DFT results

With r²SCAN, we obtain for In6AlP4As3 in R3m a formation energy per atom of -0.41 eV/atom.
Calculations on Ta2TiN3 in Amm2 with optB86b-vdW yield a formation energy per atom of -1.43 eV/atom.
Calculations on Nb4Pt in C2/m with HSE06 yield a formation energy per atom of -0.29 eV/atom.
With GGA-PBEsol, we obtain for Zr2InAl in Cmmm a formation energy per atom of -0.40 eV/atom.
With SCAN, we obtain for Cu2GaBSe4 in I-4 (remark: doubtful: it includes the strain energy of another functional's geometry) a formation energy per atom of -0.33 eV/atom.
Calculations on NaCaLaF6 in P3 with r²SCAN yield a formation energy per atom of -4.07 eV/atom.
Calculations on ordered BeZn0.5Cd0.5S2 in Pc with WC (remark: doubtful: it includes the strain energy of another functional's geometry) yield a formation energy per atom of -0.90 eV/atom.
Calculations on InGaB3P5 in Cm with LDA (remark: doubtful: it includes the strain energy of another functional's geometry) yield a formation energy per atom of -0.15 eV/atom.
Calculations on ordered Mg0.5Hg0.5S in Pmmn with HSE06 (remark: doubtful: it includes the strain energy of another functional's geometry) yield a formation energy per atom of -0.73 eV/atom.
With r²SCAN, we obtain for Mo3WO12 in P1 a formation energy per atom of -2.13 eV/atom.
Calculations on Ba2AuAs in R-3m with r²SCAN yield a formation energy per atom of -1.11 eV/atom.
Calculations on BaSrZrPdO6 in F-43m with GGA-PBEsol yield a formation energy per atom of -2.46 eV/atom.
Calculations on Zr2VWCo2Si4 in C222 with AM05 (remark: doubtful: it includes the strain energy of another functional's geometry) yield a formation energy per atom of -0.52 eV/atom.
Calculations on iron orthoniobate (FeNbO4) in Cmmm with r²SCAN (remark: not the ground state) yield a formation energy per atom of -2.34 eV/atom.
Calculations on Hg6SSe2Te3 in P3m1 with r²SCAN yield a formation energy per atom of -0.19 eV/atom.
Calculations on Lu3BiO4Br4 in I4mm with SevenNet-l3i5+D3(BJ) (machine-learned potential) yield a formation energy per atom of -2.65 eV/atom.
With HSE06, we obtain for W4NiGaC2 in P-6m2 a formation energy per atom of 0.18 eV/atom.
Calculations on SrAlSn3 in I4mm with r²SCAN yield a formation energy per atom of -0.26 eV/atom.
With GGA-PBEsol, we obtain for KBe4Sb3 in P4/mmm a formation energy per atom of 0.07 eV/atom.
With rVV10, we obtain for Ca2Pd2CoNiP4 in C222 (remark: doubtful: it includes the strain energy of another functional's geometry) a formation energy per atom of -0.72 eV/atom.
With optB88-vdW, we obtain for H2HgF4 in C2/m a formation energy per atom of -1.70 eV/atom.
Calculations on hafnium monosilicide (HfSi) in P63/mmc with LDA (remark: doubtful: it includes the strain energy of another functional's geometry) yield a formation energy per atom of -0.10 eV/atom. Experimentally, HfSi (Pnma) has a formation enthalpy of -142 kJ/mol (298 K).
Calculations on diindium tritelluride (In2Te3) in I41md with r²SCAN+D3(BJ)-ATM+SOC (remark: doubtful: it includes the strain energy of another functional's geometry) yield a formation energy per atom of -0.39 eV/atom. As measured, In2Te3 (F-43m) has a formation enthalpy of -192 kJ/mol, or -0.398 eV/atom.
With LAK, we obtain for CaCoS2O8 in C2/m (remark: doubtful: it includes the strain energy of another functional's geometry) a formation energy per atom of -2.02 eV/atom.